Within r²SCAN, Os6Mo2CrSi3 [Immm, orthorhombic] (on the lattice of CrMo2Fe6Si3) (remark: doubtful: it relaxed to a cell whose proportions differ from the given one's by over 8%) is found to have a calculated Eg of 0.0 eV.
Within SOGGA, ZnGaTa4C2 [P-6m2, hexagonal] is found to have a density of states N(E) averaged over approximately EF ± 0.2 eV of 0.345 states/eV per atom.